At the r²SCAN level, interstitial-type H defect near the interface of an orthorhombic HfO2(100) layer on non-crystalline SiO2 (site in a-SiO2 at 1.5 Å from interface no. 2, bound to 1 O in the +1 state and to 1 Hf plus 1 Si in the -1 state) (remark: one site in one model; one charge is only metastable; the H stays a proton, with its electrons on the stack's own atoms; the same calculation in HSE06 missed its lab check) shows a transition level above valence band of orthorhombic HfO2 (+1/0) of 5.32 eV.